Crystal & Space group & System & Functional & Remark & E_vac − EF [eV] \\
\hline
(010)-oriented Ga3PdSn surface & P21/m & 3.9 Å thick film & r2SCAN & - & 4.32 \\
(100)-oriented S2Sb5Se5 surface & C2/m & 6.6 Å thick film & BEEF-vdW & - & 5.17 \\
S6Sn2Ti & - & Ti-site Sc (Sc(Ti)) in a sheet, substitution level 1/4 & PBEsol & - & 6.72 \\
(001)-oriented Mo2TaTi surface & Cmcm & 9.0 Å thick film & WC & - & 4.32 \\
Co4NiCu2 & R-3m & (11-20) surface, 3.7 Å film & r2SCAN & - & 4.35 \\
(100)-oriented InIr2Zr surface & I4/mmm & 8.6 Å thick film & PBEsol & - & 4.23 \\
In3Sn & I4/mmm & (100) surface, 9.4 Å film & HISS & - & 4.10 \\
(010)-oriented orthorhombic Cu2GeSe3 surface & Imm2 & 17.5 Å thick film & r2SCAN & - & 4.81 \\
(100)-oriented SbScTe surface & I4/mmm & 10.3 Å thick film & r2SCAN & - & 4.60 \\
CoPt5 & P4/mmm & (101) surface, 10.6 Å film & LDA & - & 5.55 \\
(0001)-oriented Mo6V surface & R-3m & 6.3 Å thick film & SCAN+rVV10 & - & 4.02 \\
(110)-oriented Au2Ba surface & I41/amd & 4.7 Å thick film & HSE06 & - & 2.64 \\
ScSbSe3 & - & Ge substituting for Sb in a sheet, 1 in 4 & r2SCAN+rVV10 & doubtful & 5.88 \\
Ta10Ge7 & P-31m & (10-11) surface, 8.4 Å film & optB88-vdW & - & 4.20 \\
Hf2V2C3 & C2/m & (001) surface, 14.9 Å film & HSE06 & doubtful & 4.11 \\
1T-S2Ti & - & two-dimensional crystal, 3-layer & rev-vdW-DF2 & - & 6.00 \\